Crystal; Space group; Case; Theory; Density [g/cm³]; Mean distance to the nearest neighbour [Å]; Mean transverse strain [%]; expt.
In; I4/mmm; +3% uniaxial strain along [100]; DFT-PBEsol; 7.424; 3.272; -1.303; unstrained In (A6, I4/mmm): density 7.31 g/cm³ (298 K)